Simulation summary

Si(100)(2×1)-H, one H atop each dimer atom, etch step (*Si)2Si(OH)2 + H2O(g) + H2O(g) → (*Si)Si(OH)3 + *SiH + H2O(g) (H2O breaking the Si-Si back bond, with a second H2O as the proton's relay; once the site has reacted with 1 H2O), surface unit cell of 1.18 nm² by transition-state theory on HSE06-D3(BJ)//r2SCAN+rVV10 with a ωB97M-V cluster correction (remark: r2SCAN+rVV10 missed its lab check on barriers) → log10 of the first-order rate constant in s⁻¹ for reaction of the adsorbed reactant at 25 °C -12.4, log10 of the first-order rate constant in s⁻¹ for reaction of the adsorbed reactant at 250 °C -2.4, log10 of the first-order rate constant in s⁻¹ for reaction of the adsorbed reactant at 600 °C 2.9